Calculated properties

A Zn atom (bonded to 4 O; 3.52 Å from the defect) at an O vacancy (charge 0; the missing O was bonded to 1 In and 3 Zn; nearest metals In at 2.1 Å, Zn at 2.2 Å, Zn at 2.5 Å, Zn at 2.7 Å and Zn at 3.1 Å) in amorphous In-Zn oxide (In:Zn = 1:5) was studied in r2SCAN meta-GGA (remark: such values missed their lab check; a learned potential made the glass; it may ionize in a larger cell), where its ⁶⁷Zn quadrupole coupling C_Q (eQV_zz/h) equals 13.7 MHz and its ηQ equals 0.26.
A Zn atom (with a share of the trapped electrons; neighbours O at 1.98, 2.01 and 2.16 Å; nearest metal Zn at 2.55 Å; 1.67 Å from the defect) at an O vacancy (charge 0; the missing O was bonded to 1 In, 1 Ga and 2 Zn; nearest metals Zn at 1.6 Å, Zn at 1.7 Å, In at 2.2 Å, Ga at 2.4 Å and Zn at 2.8 Å) in amorphous mixed oxide of indium, gallium and zinc in the atomic proportions 1:3:6 was studied in HSE06 on r²SCAN geometries (remark: such values missed their lab check; a learned potential made the glass), where its ⁶⁷Zn quadrupole coupling C_Q (eQV_zz/h) equals 22.0 MHz and its ηQ equals 0.51.
A Zn atom (bonded to 4 O at 1.91 to 2.09 Å) in amorphous Ga-Zn oxide (Ga:Zn = 1:1) (defect-free, quenched sample 5) was studied in LAK on r²SCAN geometries (remark: such values missed their lab check; a learned potential made the glass), where its ⁶⁷Zn quadrupole coupling C_Q (eQV_zz/h) equals 23.0 MHz.
A Zn atom (bonded to 5 O; 3.50 Å from the defect) at an O vacancy holding two H (charge +2; as one H on metal and a hydroxyl; the missing O was bonded to 1 In, 1 Ga and 1 Zn; nearest metals Ga at 2.1 Å, Zn at 2.2 Å, In at 2.7 Å, Ga at 2.8 Å and Zn at 3.1 Å) in amorphous mixed oxide of indium, gallium and zinc in the atomic proportions 1:4:1 was studied in LAK on r²SCAN geometries (remark: such values missed their lab check; a learned potential made the glass; the sign means little, as η is near 1), where its ⁶⁷Zn quadrupole coupling C_Q (eQV_zz/h) equals -12.2 MHz.
Within LAK on r²SCAN geometries, a Zn atom (bonded to 4 O; 2.55 Å from the defect) at interstitial H (charge +1; as a hydroxyl; nearest metals Zn at 2.5 Å, Zn at 2.5 Å, Zn at 2.6 Å, Zn at 2.8 Å and Zn at 2.9 Å) in amorphous ternary oxide containing gallium and zinc in a mole ratio of 1 to 5 (remark: such values missed their lab check; a learned potential made the glass; includes a lasting rearrangement of the glass) is found to have a ⁶⁷Zn quadrupole coupling C_Q (eQV_zz/h) of 27.1 MHz.
Within HSE06 on r²SCAN geometries, a Zn atom (bonded to 4 O; 2.49 Å from the defect) at an O vacancy (charge 0; the missing O was bonded to 2 In and 1 Ga; nearest metals In at 1.5 Å, Ga at 1.7 Å, Zn at 2.5 Å, In at 2.7 Å and Ga at 3.0 Å) in a-InGaZnO4 (low density, 4.75 g/cc) (remark: such values missed their lab check; a learned potential made the glass; includes a lasting rearrangement of the glass; the sign means little, as η is near 1) is found to have a ⁶⁷Zn quadrupole coupling C_Q (eQV_zz/h) of -16.3 MHz.
Within r2SCAN meta-GGA, a Zn atom (neighbours O at 2.11, 2.12, 2.15 and 2.25 Å; H at 1.64 Å; nearest metal Zn at 3.14 Å; 1.64 Å from the defect) at interstitial H (charge -1; as H on metal; nearest metals Zn at 1.6 Å, Zn at 2.4 Å, In at 2.7 Å, In at 3.3 Å and In at 3.4 Å) in amorphous ternary oxide containing indium and zinc in a mole ratio of 2 to 1 (remark: such values missed their lab check; a learned potential made the glass; usually not the lowest form at this charge) is found to have a ⁶⁷Zn quadrupole coupling C_Q (eQV_zz/h) of -19.7 MHz and a ηQ of 0.72.
Within LAK on r²SCAN geometries, a Zn atom (bonded to 4 O; 3.17 Å from the defect) at an O vacancy (charge +2; the missing O was bonded to 2 In and 2 Zn; nearest metals In at 2.2 Å, Zn at 2.5 Å, Zn at 2.5 Å, Zn at 2.9 Å and Zn at 3.2 Å) in amorphous In-Ga-Zn oxide (In:Ga:Zn = 5:1:6) (remark: such values missed their lab check; a learned potential made the glass; includes a lasting rearrangement of the glass) is found to have a ⁶⁷Zn quadrupole coupling C_Q (eQV_zz/h) of 22.8 MHz.
A Zn atom (bonded to 4 O; to 3 O without the defect; 3.65 Å from the defect) at an O vacancy (charge +2; the missing O was bonded to 4 Zn; nearest metals Zn at 2.2 Å, Zn at 2.5 Å, Zn at 2.6 Å, Ga at 3.3 Å and Ga at 3.6 Å) in amorphous mixed oxide of indium, gallium and zinc in the atomic proportions 1:1:2 was studied in LAK on r²SCAN geometries (remark: such values missed their lab check; a learned potential made the glass; the sign means little, as η is near 1), where its ⁶⁷Zn quadrupole coupling C_Q (eQV_zz/h) equals 32.9 MHz.
Within HSE06 on r²SCAN geometries, a Zn atom (bonded to 4 O; 2.48 Å from the defect) at interstitial H (charge -1; as a hydroxyl; nearest metals Zn at 2.5 Å, In at 2.6 Å, Zn at 2.9 Å, In at 2.9 Å and Zn at 3.4 Å) in amorphous mixed oxide of indium, gallium and zinc in the atomic proportions 1:1:4 (remark: such values missed their lab check; a learned potential made the glass; metals trap two of the electrons, and in HSE06 such forms are almost never as stable as charge +1; includes a lasting rearrangement of the glass) is found to have a ⁶⁷Zn quadrupole coupling C_Q (eQV_zz/h) of 29.1 MHz.
Within r2SCAN meta-GGA, a Zn atom (bonded to 4 O; 3.32 Å from the defect) at interstitial H (charge +1; as a hydroxyl; nearest metals In at 2.6 Å, In at 2.6 Å, In at 2.8 Å, Zn at 2.9 Å and Zn at 3.1 Å) in amorphous ternary oxide containing indium and zinc in a mole ratio of 1 to 1 (remark: such values missed their lab check; a learned potential made the glass; the sign means little, as η is near 1) is found to have a ⁶⁷Zn quadrupole coupling C_Q (eQV_zz/h) of 14.8 MHz and a ηQ of 0.98.
A Zn atom (bonded to 4 O; 1.86 Å from the defect) at an O vacancy (charge 0; the missing O was bonded to 1 In and 2 Zn; nearest metals Zn at 1.6 Å, In at 1.6 Å, Zn at 1.9 Å, Ga at 3.4 Å and Ga at 3.6 Å) in amorphous mixed oxide of indium, gallium and zinc in the atomic proportions 1:2:1 was studied in r2SCAN meta-GGA (remark: such values missed their lab check; a learned potential made the glass), where its ⁶⁷Zn quadrupole coupling C_Q (eQV_zz/h) equals -21.5 MHz and its ηQ equals 0.65.
A Zn atom (bonded to 4 O; 3.03 Å from the defect) at interstitial H (charge -1; as a hydroxyl; nearest metals Zn at 2.4 Å, In at 2.5 Å, Zn at 2.6 Å, In at 2.7 Å and Zn at 2.7 Å) in amorphous ternary oxide containing indium and zinc in a mole ratio of 1 to 2 was studied in HSE06 on r²SCAN geometries (remark: such values missed their lab check; a learned potential made the glass; it may ionize in a larger cell; metals trap two of the electrons, and in HSE06 such forms are almost never as stable as charge +1), where its ⁶⁷Zn quadrupole coupling C_Q (eQV_zz/h) equals -8.1 MHz.
A Zn atom (bonded to 4 O; 3.98 Å from the defect) at an O vacancy (charge 0; the missing O was bonded to 3 Ga; nearest metals Ga at 1.3 Å, Ga at 1.8 Å, Ga at 2.9 Å, Zn at 3.4 Å and Ga at 3.5 Å) in amorphous ternary oxide containing gallium and zinc in a mole ratio of 2 to 1 was studied in HSE06 on r²SCAN geometries (remark: such values missed their lab check; a learned potential made the glass; includes a lasting rearrangement of the glass; the sign means little, as η is near 1), where its ⁶⁷Zn quadrupole coupling C_Q (eQV_zz/h) equals -24.9 MHz.
Within r2SCAN meta-GGA, a Zn atom (bonded to 4 O; 3.00 Å from the defect) (the higher in coupling of 2 such) at interstitial H (charge -1; as a hydroxyl; nearest metals In at 2.5 Å, In at 2.5 Å, Zn at 2.9 Å, In at 2.9 Å and Zn at 3.0 Å) in amorphous mixed oxide of indium, gallium and zinc in the atomic proportions 2:1:3 (remark: such values missed their lab check; a learned potential made the glass; metals trap two of the electrons, and in HSE06 such forms are almost never as stable as charge +1; includes a lasting rearrangement of the glass) is found to have a ⁶⁷Zn quadrupole coupling C_Q (eQV_zz/h) of 27.5 MHz and a ηQ of 0.61.
A Zn atom (bonded to 4 O; 2.95 Å from the defect) at an O vacancy with one H 3.7 Å away (charge -1; as H on metal; the missing O was bonded to 4 Zn; the metals nearest to the vacant site are Zn at 1.3 Å, Zn at 1.7 Å, Zn at 1.7 Å, Zn at 2.8 Å and In at 3.3 Å) in amorphous ternary oxide containing indium and zinc in a mole ratio of 1 to 3 was studied in LAK on r²SCAN geometries (remark: such values missed their lab check; a learned potential made the glass; it may ionize in a larger cell; metals trap two of the electrons, and in HSE06 such forms are almost never as stable as charge +1; includes a lasting rearrangement of the glass; the sign means little, as η is near 1), where its ⁶⁷Zn quadrupole coupling C_Q (eQV_zz/h) equals -10.2 MHz.
Within HSE06 on r²SCAN geometries, a Zn atom (bonded to 4 O; 3.04 Å from the defect) at interstitial H (charge +1; as a hydroxyl; nearest metals Zn at 2.3 Å, Zn at 2.4 Å, Zn at 2.6 Å, In at 2.8 Å and Zn at 3.0 Å) in amorphous mixed oxide of indium, gallium and zinc in the atomic proportions 5:1:3 (remark: such values missed their lab check; a learned potential made the glass; the sign means little, as η is near 1) is found to have a ⁶⁷Zn quadrupole coupling C_Q (eQV_zz/h) of -14.0 MHz.
A Zn atom (bonded to 4 O; 3.35 Å from the defect) at an O vacancy holding one H (charge -1; as H on metal; the missing O was bonded to 3 Ga; nearest metals Ga at 1.5 Å, Ga at 1.5 Å, Ga at 1.8 Å, Ga at 3.3 Å and Ga at 3.5 Å) in amorphous ternary oxide containing gallium and zinc in a mole ratio of 5 to 1 was studied in HSE06 on r²SCAN geometries (remark: such values missed their lab check; a learned potential made the glass; metals trap two of the electrons), where its ⁶⁷Zn quadrupole coupling C_Q (eQV_zz/h) equals 13.5 MHz.
Within r2SCAN meta-GGA, a Zn atom (bonded to 4 O; 2.98 Å from the defect) at interstitial H (charge +1; as a hydroxyl; nearest metals In at 2.7 Å, Zn at 2.9 Å, In at 3.0 Å, Zn at 3.0 Å and In at 3.0 Å) in amorphous mixed oxide of indium, gallium and zinc in the atomic proportions 2:2:1 (remark: such values missed their lab check; a learned potential made the glass; includes a lasting rearrangement of the glass; the sign means little, as η is near 1) is found to have a ⁶⁷Zn quadrupole coupling C_Q (eQV_zz/h) of -23.6 MHz and a ηQ of 0.99.
Within LAK on r²SCAN geometries, a Zn atom (bonded to 5 O at 1.94 to 2.20 Å) in amorphous mixed oxide of indium, gallium and zinc in the atomic proportions 1:3:2 (quenched sample no. 8, free of defects) (remark: such values missed their lab check; a learned potential made the glass) is found to have a ⁶⁷Zn quadrupole coupling C_Q (eQV_zz/h) of 14.0 MHz.
Within HSE06 on r²SCAN geometries, a Zn atom (bonded to 4 O; 3.55 Å from the defect) at an O vacancy holding two H (charge 0; as two H on metals; the missing O was bonded to 4 In; nearest metals In at 2.1 Å, In at 2.2 Å, In at 2.5 Å, In at 2.5 Å and Ga at 3.6 Å) in amorphous mixed oxide of indium, gallium and zinc in the atomic proportions 3:1:2 (remark: such values missed their lab check; a learned potential made the glass) is found to have a ⁶⁷Zn quadrupole coupling C_Q (eQV_zz/h) of -12.0 MHz.
A Zn atom (bonded to 4 O at 1.88 to 2.26 Å) in amorphous ternary oxide containing gallium and zinc in a mole ratio of 1 to 2 (quenched sample no. 5, free of defects) was studied in r²SCAN with semicore states (remark: such values missed their lab check; a learned potential made the glass), where its ⁶⁷Zn quadrupole coupling C_Q (eQV_zz/h) equals 38.4 MHz.
Within LAK on r²SCAN geometries, a Zn atom (bonded to 5 O at 1.94 to 2.18 Å) in amorphous mixed oxide of indium, gallium and zinc in the atomic proportions 2:3:1 (quenched sample no. 4, free of defects) (remark: such values missed their lab check; a learned potential made the glass; the sign means little, as η is near 1) is found to have a ⁶⁷Zn quadrupole coupling C_Q (eQV_zz/h) of 14.5 MHz.
Within LAK on r²SCAN geometries, a Zn atom (bonded to 4 O; to 5 O without the defect; 3.63 Å from the defect) at interstitial H (charge +1; as a hydroxyl; nearest metals Zn at 2.4 Å, In at 2.6 Å, Zn at 2.8 Å, Ga at 3.2 Å and Ga at 3.4 Å) in amorphous In-Ga-Zn oxide (In:Ga:Zn = 3:2:1) (remark: such values missed their lab check; a learned potential made the glass; the sign means little, as η is near 1) is found to have a ⁶⁷Zn quadrupole coupling C_Q (eQV_zz/h) of -16.4 MHz.
A Zn atom (neighbours O at 1.87, 1.94 and 2.01 Å; H at 1.62 Å; nearest metal Zn at 2.70 Å; 1.62 Å from the defect) at an O vacancy holding two H (charge 0; as two H on metals; the missing O was bonded to 2 In and 1 Zn; nearest metals Zn at 2.0 Å, In at 2.1 Å, Zn at 2.9 Å, In at 3.1 Å and Zn at 3.4 Å) in amorphous mixed oxide of indium, gallium and zinc in the atomic proportions 2:1:2 was studied in r2SCAN meta-GGA (remark: such values missed their lab check; a learned potential made the glass; includes a lasting rearrangement of the glass), where its ⁶⁷Zn quadrupole coupling C_Q (eQV_zz/h) equals 12.1 MHz and its ηQ equals 0.17.
A Zn atom (bonded to 4 O; 2.79 Å from the defect) at interstitial H (charge +1; as a hydroxyl; nearest metals In at 2.7 Å, Zn at 2.7 Å, Zn at 2.8 Å, In at 2.8 Å and In at 2.9 Å) in amorphous In-Ga-Zn oxide (In:Ga:Zn = 4:1:1) was studied in r2SCAN meta-GGA (remark: such values missed their lab check; a learned potential made the glass), where its ⁶⁷Zn quadrupole coupling C_Q (eQV_zz/h) equals 19.4 MHz and its ηQ equals 0.40.
Within LAK on r²SCAN geometries, a Zn atom (bonded to 4 O; to 5 O without the defect; 2.33 Å from the defect) at an O vacancy with one H 3.7 Å away (charge -1; as H on metal; the missing O was bonded to 1 In, 1 Ga and 2 Zn; the metals nearest to the vacant site are Zn at 1.6 Å, In at 2.0 Å, In at 2.2 Å, Zn at 2.3 Å and Ga at 3.0 Å) in amorphous mixed oxide of indium, gallium and zinc in the atomic proportions 4:2:3 (remark: such values missed their lab check; a learned potential made the glass; it may ionize in a larger cell; metals trap two of the electrons, and in HSE06 such forms are almost never as stable as charge +1) is found to have a ⁶⁷Zn quadrupole coupling C_Q (eQV_zz/h) of 16.2 MHz.
Within LAK on r²SCAN geometries, a Zn atom (bonded to 5 O at 1.90 to 2.23 Å) in amorphous mixed oxide of indium, gallium and zinc in the atomic proportions 10:1:1 (quenched sample no. 5, free of defects) (remark: such values missed their lab check; a learned potential made the glass) is found to have a ⁶⁷Zn quadrupole coupling C_Q (eQV_zz/h) of -19.0 MHz.